DFT results

| Compound | Symmetry | System | Method | Result | expt. |
|---|---|---|---|---|---|
| tetragonal GdNi2P2 | I4/mmm | - | EV93 | magnetic moment 1.4 μB per atom | - |
| hexagonal PbZnOTe | P6_3mc | - | HSE06 | calculated smallest direct gap 2.682 eV | - |
| triclinic SrAg2SiS3Se | P1 | - | LDA | hole mass (harmonic mean over directions) 0.377 m_e | - |
| NiSbO4 | I41md | - | r²SCAN | density of states within about 0.4 eV of the Fermi level 0.123 states/eV per atom; spin polarisation near the Fermi level 93.20 %; largest spin moment on one atom 1.030 μB | - |
| cubic NpSn3 | Pm-3m | +3% biaxial strain in the (001) plane | LDA | calculated band gap 0.0 eV | unstrained NpSn3 (Pm-3m): band gap = 0 eV (a metal, no gap) |
| rhombohedral TiSe2 | R-3m | - | vdW-DF2 | bulk modulus 29 GPa | - |
| Sc3IrZn2 | P4/mmm | - | r²SCAN | density of states within about 0.2 eV of the Fermi level 0.613 states/eV per atom | - |
| Mg3Cd3S4Se2 | P3m1 | on the lattice of Mg3Zn3S4Se2 | HSE06 | calculated band gap 2.7 eV | - |
| tetragonal CdCu4S5 | I-4 | - | r²SCAN | density of states within about 0.2 eV of the Fermi level 0.719 states/eV per atom | - |
| YFe2O6 | P-31m | - | SCAN+rVV10 | largest spin moment on one atom 1.917 μB | - |
| Ba2MnZnO2SeS | P3m1 | no spin | r²SCAN | lattice constant a 4.033 Å; lattice constant c 24.06 Å; density 5.272 g/cm³; mean distance to the nearest neighbour 2.163 Å | - |
| orthorhombic Sc2InGaN4 | Ima2 | - | HSE06 | calculated band gap 3.0 eV | - |
| orthorhombic HfTiMo2Si4 | Pmm2 | - | PBEsol | formation energy -0.4 eV per atom | - |
| orthorhombic CdSnSb2 | Pmn2_1 | - | r²SCAN | density of states within about 0.4 eV of the Fermi level 0.119 states/eV per atom; energy relative to the I-42d order 39.34 meV/atom | - |
| monoclinic Au3Ni4 | C2/m | no spin | r²SCAN | density of states within about 0.4 eV of the Fermi level 1.821 states/eV per atom; energy relative to the ferromagnetic start 64.22 meV per Ni atom | - |
| orthorhombic Cd2AsN3 | Cmc2_1 | - | HSE06 | density 6.732 g/cm³; mean distance to the nearest neighbour 1.934 Å; lattice constant a 10.38 Å; lattice constant b 6.079 Å; lattice constant c 5.345 Å; mean distance from the Cd site to its 4 nearest neighbours 2.269 Å | - |